First-principles data

HISS+SOC predicts that ScAl6BSb8 (P3m1) (remark: doubtful: the gap is so narrow that the bands may be crossed or inverted) has a calculated smallest valence-to-conduction band gap at the same k-point of 0.027 eV.
PBEsol predicts that Zn2Cd3MgS6 (P3m1) (using the MgCd3Zn2Se6 cell parameters) has a bulk modulus K of 33 GPa.
LDA gives Rh3Mn2Li (P4/mmm) (remark: doubtful: it includes the strain energy of another functional's geometry) a formation energy per atom of 0.05 eV per atom.
rigid-ion Morse (force field) gives Zn2CaO3 (P3m1) (pressure: 12 GPa) a V/N of 12.5 Å³ per atom.
r2SCAN gives KP6 (Pm-3m) a calculated energy gap of 0.00 eV.
SevenNet-l3i5 (machine-learned potential) predicts that In2CrZr3C2 (P3m1) has a GH of 49.56 GPa, an isotropic Young's modulus in the Voigt–Reuss–Hill (VRH) scheme of 130.2 GPa, a stiffness matrix element C11 of 200.3 GPa, a stiffness matrix element C12 of 88.98 GPa, a stiffness matrix element C13 of 73.02 GPa and a stiffness matrix element C33 of 179.5 GPa.
PBEsol gives a 2D sheet of aluminum monoselenide (AlSe) (strained +1% along both in-plane axes) an IP of 5.86 eV.
GFN1-xTB (tight binding) gives GaAlP2 (C2/m) a bulk modulus K of 57 GPa.
PET-OMAD-S (machine-learned potential) predicts that ZnIrBr6 (P-3) (remark: doubtful: the cells may differ in a second way, such as a distortion that only some of them made, so their differences needn't come from the stated change) has an energy difference ΔE with respect to the R-3 ordered configuration of -22.65 meV/atom.
rev-vdW-DF2 predicts that Np4O4IBr3 (I4mm) (remark: doubtful) has an electronic DOS in a window of about ±0.4 eV centered on the Fermi energy of 1.792 states/eV per atom and a spin polarization P close to the Fermi level of 99.87 %.
r2SCAN gives MoSnSe4 (I41md) a V/N of 25.4 Å³ per atom.
PBEsol gives chromium ditelluride (CrTe2) (Pnnm) (remark: not the ground state) a longest Cr–X distance (X = first-shell neighbor) of 2.639 Å.
LDA predicts that Mg2SnS4 (P-3m1) has a harmonic mean of the directional hole effective masses of 0.582 m_0.
rVV10 gives C28H32CdO9 (C2) (remark: doubtful: the cell isn't fully relaxed) a formation energy per atom of -0.40 eV per atom.
GFN1-xTB (tight binding) predicts that Ti8Ge (I4/mmm) (+2% uniaxial strain along [110], other dimensions held) has an energy relative to the unstrained structure of 4.782 meV/atom and a σ (uniaxial, tension positive) of 3.816 GPa.
PET-OMat-S (machine-learned potential) predicts that RuZr15 (Pm-3m) has a longitudinal sound velocity vl (polycrystalline) of 4.064 km/s, a S-wave velocity of the polycrystalline material of 1.778 km/s and a ΘD (elastic) of 212.1 K.
PBEsol predicts that SnCaK2Se4 (P2/m) has a V/N of 28.1 Å³ per atom.
HSEsol gives WTa6Si (Pm-3) a calculated energy gap of 0.00 eV.
PBEsol+DMFT predicts that Ag3V (I4/mmm) (remark: not the ground state) has a largest persistent d-electron local moment in the paramagnet of 3.430 μ_B and a maximum equal-time d-shell moment of 3.584 μ_B.
HSE06 predicts that β-bismuth(III) oxide (biaxially strained by +1% in the (001) plane, cell otherwise fixed) has a calculated energy gap of 2.68 eV. When unstrained Bi2O3 (β, tetragonal, P-421c) is measured, the band gap is 2.58 eV.
PBEsol gives Co2Pt2Ni3 (Cmmm) a magnetic moment of 0.89 μB per atom.
r2SCAN predicts that CuZn2Gd2 (C2/m) (remark: doubtful: it relaxed to a cell whose proportions differ from the given one's by over 8%) has a lowest optical phonon frequency at Γ (imaginary shown as negative) of 48.02 cm⁻¹.
HSE06+BSE predicts that Mg2Cd2ZnS5 (Cm) has a BSE refractive index at 589 nm of 2.509.
SOGGA gives Zr2CuAl (P4/mmm) a bulk modulus K of 120 GPa.